1. Rb₂NaNbS₄ (P-1): r²SCAN+rVV10 electron density-of-states effective mass 2.2 m0, conduction band effective density of states N_c at 300 K 7.9e+19 cm⁻³, energy separation between the two lowest conduction bands 0.14 eV, effective hole mass 1.6 m0, m_dh* 3.0 m0, 300 K effective density of valence-band states N_V 1.3e+20 cm⁻³